| Formula | Symmetry | System | Method | Remark | Result |
|---|---|---|---|---|---|
| Ba3ZnN2O | P4/mmm, #123 | - | HSE06 | doubtful | m_h* (harmonic average over directions) 0.772 m₀ |
| C14H14I6Sn | Cc | at 3 GPa | r2SCAN | doubtful | m_h* (harmonic average over directions) 0.970 m₀ |
| C6H5BrN2 | P-1, #2 | - | r²SCAN+D3(BJ) | doubtful | m_h* (harmonic average over directions) 3.865 m₀ |
| LiHg2GaSe4 | I-4 | - | WC | - | m_h* (harmonic average over directions) 0.234 m₀; G_H 13.41 GPa; E_Hill 36.64 GPa; elastic stiffness coefficient c11 55.86 GPa; elastic stiffness coefficient c12 41.73 GPa |
| C7H6N4Se | P-1, #2 | - | LDA | doubtful | m_h* (harmonic average over directions) 2.302 m₀ |
| wurtzite-derived BeSiN2 | - | -1.5% biaxial strain parallel to (001) | rSCAN | - | m_h* (harmonic average over directions) 0.950 m₀ |
| BaSrCa2Sb2O | I4mm | - | AK13 | - | m_h* (harmonic average over directions) 0.393 m₀ |
| CaNaAuGeS4 | C2, #5 | -1.5% biaxial strain parallel to (010) | PBEsol | - | m_h* (harmonic average over directions) 0.841 m₀; ΔE vs. the undeformed cell 2.898 meV/atom; mean biaxial stress (tension positive) -1.272 GPa |